First-principles data

Q: What does GGA-PBEsol give for a neutral missing K atom (VK) in potassium mercury tin selenide (K$_2$HgSnSe$_4$) (space group I$\bar{4}$2m, no. 121) (32-atom cell, from the pure elements)?
A: The defect formation energy is 3.09 eV.